otherwise H-covered Si(111), band of the antisymmetric Ge-H stretch of GeH3 bonded to Si (2 modes per cell) at the reacting site after the step GeH4(g) → GeH3* + H* (at two neighbouring top atoms (bare Si and bare Si)), 1.2 nm² cell | r2SCAN+rVV10 (remark: not checked against measurements; this method's intensities are noisy on Si and Ge, and weak ones by twofold or more; the product may have lower forms) | IR intensity per cell from the dynamic dipole normal to the surface 1.2 km/mol
a free-standing (110) film of 8 cation layers cut from monoclinic (P21/c) ZrO2, with 1 NH3 taken up on each face per 39 Å² cell | PBEsol on r2SCAN+rVV10 geometries (remark: not checked against measurements; sensitive to the arrangement of H) | magnitude of the vacuum-level offset between the two faces 0.00 eV
RuTi in #221, molybdenum at the ruthenium position, rich limits set by the pure elements or spontaneous vacancies, ignoring other compounds | PBEsol on r2SCAN geometries (remark: not checked against measurements) | Mo impurity formation energy in the Ru-rich limit, referenced to bulk Mo 0.88 eV | Mo impurity formation energy in the Ti-rich limit, referenced to bulk Mo -0.63 eV
amorphous In-Zn oxide (In:Zn = 1:1), O atom (bonded to 3 In and 1 Zn; 3.71 Å from the defect) at an O vacancy (charge 0; the missing O was bonded to 4 In; nearest metals In at 1.7 Å, In at 2.2 Å, In at 2.3 Å, In at 2.6 Å and Zn at 3.1 Å) | r2SCAN meta-GGA (remark: not checked against measurements; a learned potential made the glass; includes a lasting rearrangement of the glass; with the core hole its sign may differ) | O 1s binding energy shift without final-state effects, relative to the O average in the defect-free film 0.34 eV | initial-state O 1s core-level binding energy shift relative to the same atom in the defect-free structure -0.16 eV